First-principles data

InP, rhodium substituting for indium, net spin 0 μB at charge +2 and 1 μB at charge +1
functional: HSE06 hybrid DFT
remark: such values missed their lab check
relaxation energy (charge +2, from the geometry of charge +1): 0.18 eV
Huang Rhys factor (charge +2, from the geometry of charge +1): 12
effective phonon energy (charge +2, along the +2/+1 configuration coordinate): 14 meV
relaxation energy (charge +1, from the geometry of charge +2): 0.20 eV
Huang Rhys factor (charge +1, from the geometry of charge +2): 12
effective phonon energy (charge +1, along the +2/+1 configuration coordinate): 15 meV

GaN, hydrogen-iron pair (H(i)–Fe(Ga)), net spin 5 μB at charge +1 and 4 μB at charge 0, in a metastable form at charge 0
functional: HISS
remark: a lower electronic state was found; such values missed their lab check
relaxation energy (charge +1, from the geometry of charge 0): 0.77 eV
Huang Rhys factor (charge +1, from the geometry of charge 0): 23
effective phonon energy (charge +1, along the +1/0 configuration coordinate): 29 meV
relaxation energy (charge 0, from the geometry of charge +1): 1.02 eV
Huang Rhys factor (charge 0, from the geometry of charge +1): 30
effective phonon energy (charge 0, along the +1/0 configuration coordinate): 31 meV

ordered Hf0.5Zr0.5O2 [Pc], hydrogen-fluorine pair (H(i)–F(O)), on the O site with 1 Hf + 2 Zr neighbours at a mean 2.11 Å, net spin 0 μB at charge +2 and 1 μB at charge +1
functional: HISS
remark: one charge is never the lowest (negative U); the pair isn't bound at some charges; from an extrapolated curve; such values missed their lab check
relaxation energy (charge +1, from the geometry of charge +2): 0.88 eV
Huang Rhys factor (charge +1, from the geometry of charge +2): 17

β-Ga2O3 [C2/m], Li on Ga's site next to a vacancy of O, on the Ga site with 4 O neighbours at a mean 1.84 Å and the O site with 3 Ga neighbours at a mean 1.91 Å, net spin 2 μB at charge +2 and 1 μB at charge +1
functional: HISS
remark: such values missed their lab check
relaxation energy (charge +2, from the geometry of charge +1): 1.38 eV
Huang Rhys factor (charge +2, from the geometry of charge +1): 35
effective phonon energy (charge +2, along the +2/+1 configuration coordinate): 35 meV
relaxation energy (charge +1, from the geometry of charge +2): 1.52 eV
Huang Rhys factor (charge +1, from the geometry of charge +2): 34
effective phonon energy (charge +1, along the +2/+1 configuration coordinate): 40 meV

β-Si3N4, hydrogen-carbon pair (H(i)–C(N)), on the N site with 3 Si neighbours at a mean 1.73 Å, net spin 0 μB at charge +2 and 1 μB at charge +1, in a metastable form at charge +1
functional: r2SCAN meta-GGA
remark: one charge is never the lowest (negative U); the pair isn't bound at some charges; one charge would lose its carrier to a band; from an extrapolated curve; such values missed their lab check
relaxation energy (charge +2, from the geometry of charge +1): 1.27 eV
Huang Rhys factor (charge +2, from the geometry of charge +1): 19

hafnon (HfSiO4), silicon-on-hafnium antisite defect, net spin 1 μB at charge -1 and 0 μB at charge -2
functional: DD-r2SCAN
remark: such values missed their lab check
relaxation energy (charge -1, from the geometry of charge -2): 1.68 eV
Huang Rhys factor (charge -1, from the geometry of charge -2): 29
effective phonon energy (charge -1, along the -1/-2 configuration coordinate): 52 meV
relaxation energy (charge -2, from the geometry of charge -1): 1.56 eV
Huang Rhys factor (charge -2, from the geometry of charge -1): 32
effective phonon energy (charge -2, along the -1/-2 configuration coordinate): 43 meV

GaSb, oxygen substituting for antimony, net spin 0 μB at charge +1 and 1 μB at charge 0
functional: DD-r2SCAN
remark: one charge is never the lowest (negative U); such values missed their lab check
relaxation energy (charge +1, from the geometry of charge 0): 0.35 eV
Huang Rhys factor (charge +1, from the geometry of charge 0): 33
effective phonon energy (charge +1, along the +1/0 configuration coordinate): 11 meV
relaxation energy (charge 0, from the geometry of charge +1): 0.19 eV
Huang Rhys factor (charge 0, from the geometry of charge +1): 18
effective phonon energy (charge 0, along the +1/0 configuration coordinate): 10 meV

BN [F-43m], Mg on B's site, net spin 2 μB at charge +1 and 1 μB at charge 0
functional: HSE06 hybrid DFT
remark: from an extrapolated curve; such values missed their lab check
relaxation energy (charge +1, from the geometry of charge 0): 0.29 eV
Huang Rhys factor (charge +1, from the geometry of charge 0): 2.8

4H-SiC [P63mc], chlorine-arsenic pair (Cl(C)–As(Si)), on the hexagonal site of C and the hexagonal site of Si, net spin 0 μB at charge 0 and 1 μB at charge -1
functional: DD-r2SCAN
remark: a lower electronic state was found; depends on the cell's size; such values missed their lab check
relaxation energy (charge 0, from the geometry of charge -1): 0.71 eV
Huang Rhys factor (charge 0, from the geometry of charge -1): 12
effective phonon energy (charge 0, along the 0/-1 configuration coordinate): 55 meV
relaxation energy (charge -1, from the geometry of charge 0): 0.54 eV
Huang Rhys factor (charge -1, from the geometry of charge 0): 10
effective phonon energy (charge -1, along the 0/-1 configuration coordinate): 48 meV

monoclinic ZrO2 [P21/c], Au on Zr's site, net spin 1 μB at charge -4 and 0 μB at charge -5
functional: r2SCAN meta-GGA
remark: it has rearranged away from the named sites; one charge is never the lowest (negative U); an unsure charge correction; such values missed their lab check
relaxation energy (charge -4, from the geometry of charge -5): 1.07 eV
Huang Rhys factor (charge -4, from the geometry of charge -5): 50
effective phonon energy (charge -4, along the -4/-5 configuration coordinate): 17 meV
relaxation energy (charge -5, from the geometry of charge -4): 1.33 eV
Huang Rhys factor (charge -5, from the geometry of charge -4): 52
effective phonon energy (charge -5, along the -4/-5 configuration coordinate): 22 meV

zinc-blende GaP [F-43m], Mo on Ga's site, net spin 1 μB at charge 0 and 0 μB at charge -1
functional: HSE06 hybrid DFT
remark: such values missed their lab check
relaxation energy (charge 0, from the geometry of charge -1): 0.09 eV
Huang Rhys factor (charge 0, from the geometry of charge -1): 3.1
effective phonon energy (charge 0, along the 0/-1 configuration coordinate): 24 meV
relaxation energy (charge -1, from the geometry of charge 0): 0.09 eV
Huang Rhys factor (charge -1, from the geometry of charge 0): 3.1
effective phonon energy (charge -1, along the 0/-1 configuration coordinate): 24 meV

zinc blende Si0.5Ge0.5, copper substituting for silicon, an ordered alloy, net spin 1 μB at charge -2 and 0 μB at charge -3
functional: DD-r2SCAN
remark: such values missed their lab check
relaxation energy (charge -2, from the geometry of charge -3): 0.10 eV
Huang Rhys factor (charge -2, from the geometry of charge -3): 6.9
effective phonon energy (charge -2, along the -2/-3 configuration coordinate): 15 meV
relaxation energy (charge -3, from the geometry of charge -2): 0.10 eV
Huang Rhys factor (charge -3, from the geometry of charge -2): 7.0
effective phonon energy (charge -3, along the -2/-3 configuration coordinate): 15 meV

rutile SnO2 [P42/mnm], Mo on Sn's site, net spin 1 μB at charge +1 and 2 μB at charge 0
functional: r2SCAN meta-GGA
remark: one charge would lose its carrier to a band; from an extrapolated curve; such values missed their lab check
relaxation energy (charge 0, from the geometry of charge +1): 0.64 eV
Huang Rhys factor (charge 0, from the geometry of charge +1): 9.6

monoclinic HfO2, hydrogen-niobium pair (H(i)–Nb(Hf)), net spin 1 μB at charge +1 and 0 μB at charge 0, in a metastable form at charge +1
functional: HSE06 hybrid DFT
remark: a lower electronic state was found; such values missed their lab check
relaxation energy (charge +1, from the geometry of charge 0): 2.83 eV
relaxation energy (charge 0, from the geometry of charge +1): 2.37 eV

α-Al2O3 [R-3c], molybdenum substituting for aluminum, net spin 2 μB at charge -1 and 1 μB at charge -2
functional: DD-r2SCAN
remark: such values missed their lab check
relaxation energy (charge -1, from the geometry of charge -2): 1.27 eV
Huang Rhys factor (charge -1, from the geometry of charge -2): 19
effective phonon energy (charge -1, along the -1/-2 configuration coordinate): 57 meV
relaxation energy (charge -2, from the geometry of charge -1): 1.18 eV
Huang Rhys factor (charge -2, from the geometry of charge -1): 18
effective phonon energy (charge -2, along the -1/-2 configuration coordinate): 55 meV

C-type Y2O3, bismuth substituting for yttrium, on the Y site with 6 O neighbours at a mean 2.28 Å, net spin 0 μB at charge +2 and 1 μB at charge +1
functional: HISS
remark: one charge is never the lowest (negative U); such values missed their lab check
relaxation energy (charge +2, from the geometry of charge +1): 1.46 eV
Huang Rhys factor (charge +2, from the geometry of charge +1): 23
effective phonon energy (charge +2, along the +2/+1 configuration coordinate): 62 meV
relaxation energy (charge +1, from the geometry of charge +2): 1.55 eV
Huang Rhys factor (charge +1, from the geometry of charge +2): 26
effective phonon energy (charge +1, along the +2/+1 configuration coordinate): 56 meV